Simulation summary

[OFR2] hexagonal Si2V, -2.4% [11-20] uniaxial strain: electronic density of states near the Fermi level (within about 0.2 eV) = 0.578 states/eV per atom, E_strain = 9.305 meV per atom, uniaxial stress (tension positive) = -9.736 GPa